Simulation summary

HfO₂, o-phase, Pbca, antipolar, clamped to the polar phase's (001) plane at +2% biaxial strain, in its own lowest orientation by LDA (remark: not checked against measurements) => smallest pseudocubic lattice constant 4.870 angstrom, intermediate pseudocubic lattice parameter 5.077 angstrom, length of the longest pseudocubic cell edge 5.286 angstrom
P42/nmc tetragonal Hf₀.₅Zr₀.₅O₂, Al on 12.5% of cation sites, compensating O vacancies on 3.12% of O sites, clamped to the polar phase's (001) plane at -2% biaxial strain, in its own lowest orientation, one quasi-random Hf14Zr14Al4O62 cell by r²SCAN+rVV10 (remark: not checked against measurements; the tetragonal cell is distorted, and is tetragonal only on average) => smallest pseudocubic lattice constant 4.897 angstrom, intermediate pseudocubic lattice parameter 5.124 angstrom, length of the longest pseudocubic cell edge 5.170 angstrom
Ta/N co-substituted tetragonal HfO₂ of space group P42/nmc, with Ta on 3.12% of cation sites and N on 1.56% of anion sites, stress-free, one quasi-random Hf31TaO63N cell by r2SCAN (remark: not checked against measurements; the tetragonal cell is distorted, and is tetragonal only on average) => smallest pseudocubic lattice constant 5.067 angstrom, intermediate pseudocubic lattice parameter 5.092 angstrom, length of the longest pseudocubic cell edge 5.236 angstrom
P21/c ZrO₂ co-doped with 6.25% Ga and 6.25% Sc on the cation sublattice, charge-compensated by vacancies on 3.12% of O sites, stress-free, one quasi-random Zr28Ga2Sc2O62 cell by LDA (remark: not checked against measurements) => smallest pseudocubic lattice constant 5.095 angstrom, intermediate pseudocubic lattice parameter 5.142 angstrom, length of the longest pseudocubic cell edge 5.228 angstrom
orthorhombic antipolar Hf₀.₅Zr₀.₅O₂ (space group No. 61, Pbca) containing calcium on 3.12% of its cation sites and charge-balancing oxygen vacancies on 1.56% of its O sites, clamped to the polar phase's (001) plane at -3% biaxial strain, in its own lowest orientation, one quasi-random Zr16Hf15CaO63 cell by PBEsol (remark: not checked against measurements) => smallest pseudocubic lattice constant 4.888 angstrom, intermediate pseudocubic lattice parameter 5.088 angstrom, length of the longest pseudocubic cell edge 5.289 angstrom
polar o-ZrO₂ with 6.25% of the cations replaced by Y and 1.56% of the O sites left vacant as compensation, clamped to the polar phase's (001) plane at +2% biaxial strain, in its own lowest orientation, one quasi-random Zr30Y2O63 cell by LDA (remark: not checked against measurements) => smallest pseudocubic lattice constant 4.964 angstrom, intermediate pseudocubic lattice parameter 5.132 angstrom, length of the longest pseudocubic cell edge 5.325 angstrom
antipolar orthorhombic (Pbca) ZrO2 with Sb on 6.25% of the cation sites and compensating vacancies on 1.56% of the O sites, stress-free, one quasi-random Zr30Sb2O63 cell by r²SCAN+rVV10 (remark: not checked against measurements) => smallest pseudocubic lattice constant 5.041 angstrom, intermediate pseudocubic lattice parameter 5.106 angstrom, length of the longest pseudocubic cell edge 5.280 angstrom
P42/nmc tetragonal Hf₀.₅Zr₀.₅O₂, Ba on 3.12% of cation sites, compensating O vacancies on 1.56% of O sites, clamped to the polar phase's (001) plane at -1% biaxial strain, in its own lowest orientation, one quasi-random Zr16Hf15BaO63 cell by PBEsol (remark: not checked against measurements; the tetragonal cell is distorted, and is tetragonal only on average) => smallest pseudocubic lattice constant 4.987 angstrom, intermediate pseudocubic lattice parameter 5.142 angstrom, length of the longest pseudocubic cell edge 5.210 angstrom
monoclinic (P21/c) Hf0.5Zr0.5O2 with Ce on 12.5% of the cation sites, clamped to the polar phase's (001) plane at 0% biaxial strain, in its own lowest orientation, one quasi-random Hf14Zr14Ce4O64 cell by LDA (remark: not checked against measurements) => smallest pseudocubic lattice constant 5.050 angstrom, intermediate pseudocubic lattice parameter 5.230 angstrom, length of the longest pseudocubic cell edge 5.270 angstrom
polar orthorhombic (Pca21) Hf0.5Zr0.5O2 with Al on 6.25% of the cation sites and compensating vacancies on 1.56% of the O sites, clamped to the polar phase's (001) plane at -1% biaxial strain, in its own lowest orientation, one quasi-random Hf15Zr15Al2O63 cell by LDA (remark: not checked against measurements) => smallest pseudocubic lattice constant 4.928 angstrom, intermediate pseudocubic lattice parameter 5.036 angstrom, length of the longest pseudocubic cell edge 5.127 angstrom
polar o-Hf₀.₅Zr₀.₅O₂ with 6.25% of the cations replaced by Gd and 1.56% of the O sites left vacant as compensation, clamped to the polar phase's (111) plane at -1% biaxial strain, in its own lowest orientation, one quasi-random Hf15Zr15Gd2O63 cell by LDA (remark: not checked against measurements) => smallest pseudocubic lattice constant 5.000 angstrom, intermediate pseudocubic lattice parameter 5.038 angstrom, length of the longest pseudocubic cell edge 5.184 angstrom
P42/nmc tetragonal ZrO₂, Bi on 12.5% of cation sites, compensating O vacancies on 3.12% of O sites, stress-free, one quasi-random Zr28Bi4O62 cell by PBEsol (remark: not checked against measurements) => smallest pseudocubic lattice constant 5.114 angstrom, intermediate pseudocubic lattice parameter 5.126 angstrom, length of the longest pseudocubic cell edge 5.221 angstrom
antipolar orthorhombic (Pbca) Hf₀.₅Zr₀.₅O₂ doped with 3.12 cat.% Ge, stress-free, one quasi-random Zr16Hf15GeO64 cell by r2SCAN (remark: not checked against measurements) => smallest pseudocubic lattice constant 5.021 angstrom, intermediate pseudocubic lattice parameter 5.073 angstrom, length of the longest pseudocubic cell edge 5.236 angstrom
tetragonal P42/nmc Hf₀.₅Zr₀.₅O₂, clamped to the polar phase's (011) plane at -1% biaxial strain, in its own lowest orientation, one quasi-random Hf16Zr16O64 cell by LDA (remark: not checked against measurements) => smallest pseudocubic lattice constant 5.002 angstrom, intermediate pseudocubic lattice parameter 5.003 angstrom, length of the longest pseudocubic cell edge 5.146 angstrom
P21/c-phase HfO₂ doped with tin (6.25% of cations) and containing uncompensated oxygen vacancies (3.12% of oxygen sites), stress-free, one quasi-random Hf30Sn2O62 cell by LDA (remark: not checked against measurements) => smallest pseudocubic lattice constant 5.026 angstrom, intermediate pseudocubic lattice parameter 5.137 angstrom, length of the longest pseudocubic cell edge 5.222 angstrom
P42/nmc tetragonal ZrO₂, Gd on 12.5% of cation sites, compensating O vacancies on 3.12% of O sites, stress-free, one quasi-random Zr28Gd4O62 cell by PBEsol (remark: not checked against measurements) => smallest pseudocubic lattice constant 5.124 angstrom, intermediate pseudocubic lattice parameter 5.125 angstrom, length of the longest pseudocubic cell edge 5.150 angstrom